DFT results

the reaction CCCHO* → CHCC* + O* on Rh(100) by rev-vdW-DF2 (remark: not checked against measurements) => reaction energy (each species adsorbed separately) 0.50 eV
amorphous SiBCN with 8% H (modelled as Si28B24N54C8H10), reaction Si-N + HBr → Si-Br + H-N of one molecule with one Si-N bond, at one 1.77 Å bond picked for a low transition state and for a low product, with the attacked Si bonded to 3 N and 1 C, and the leaving N to 1 H, 1 B and 1 Si at angles of 108° and 146° to the bond by PBE0-D3(BJ) on r2SCAN+rVV10 geometries (remark: the same calculation in r2SCAN+rVV10 missed its lab check on reaction energies; the glass is a bond-switching model; other bonds change too; this glass's gap and easiest reactions may be those of defects; the molecule splits at another bond first) => reaction energy (from the free gas and the empty glass, negative if favourable) -1.54 eV